DFT results

orthorhombic CoRb₂Se₂ [Ibam, #72] | PBEsol (remark: not the ground state) | density of states within about 0.4 eV of the Fermi level: 0.656 states/eV per atom | spin polarisation near the Fermi level: -76.70 % | largest spin moment on one atom: 2.182 μB
MoS₄Te₄W₃, Se-on-S substitution (SeS) (site 2 of 2) in a sheet, sublattice concentration 1/12 | HISS | electron affinity: 3.64 eV
tetragonal Be₂CuGaTe₄ [I4̄2m, #121], Zn-on-Ga substitution (ZnGa), sublattice concentration 1/4 | r²SCAN | lattice constant a: 5.812 Å | lattice constant c: 11.78 Å | mean distance from the doped site to its 4 nearest neighbours: 2.620 Å | change in volume per atom: -0.365 %
B-Nb₂O₅, vanadium-on-Nb substitution, 12.5% V doping | HSE06 | computed widest gap near the Fermi level: 3.807 eV | computed gap between filled and empty levels: 3.807 eV; vs measured: undoped Nb2O5 (phase not stated): band gap 3.48 eV